Simulation summary

Task: estimate the HISS result for the B(C) defect in beta-SiC (total spin moment of 2 μB in the +1 charge state and 1 μB in the 0 charge state).
Answer: offset ΔQ of the potential energy curve minima for charge states +1 and 0 0.89 amu^½ Å and largest shift in atomic position between the relaxed +1 and 0 charge states 0.10 angstrom

Q: What does DFT-r2SCAN give for the Ge(Si)–N(i) center in diamond cubic Si (μ_tot(q = 0) = 1 μB, μ_tot(q = -1) = 0 μB, q = 0 in a metastable atomic configuration)?
A: The offset ΔQ of the potential energy curve minima for charge states 0 and -1 is 1.98 amu^½ Å and the largest shift in atomic position between the relaxed 0 and -1 charge states is 0.38 angstrom.